First-principles data

Compound  Space group  System  Functional  Remark  ΔE_seg (site adjacent to the fault plane, nearest position, negative = segregation favored) [eV]
gold  Fm-3m  Ga on Au's site at the top of the slip by 1/6[11-2] on (111)  RPBE on r2SCAN geometries  not checked against measurements  -0.038